DFT results

With r2SCAN meta-GGA, we obtain for LiSr₂InB₄O₁₀ (P2₁/c) a mean electron mass of 0.58 m_e.

Calculations on NiPuBr6 (C2/m) with r2SCAN+U+rVV10 yield a mean electron mass of 17.00 m_e.

Calculations on CsCuIBr6 (P1) with r2SCAN+rVV10 yield a mean electron mass of 29.00 m_e.

With r2SCAN meta-GGA, we obtain for Mg2Zn3SeS4 (I-4m2) a mean electron mass of 0.23 m_e.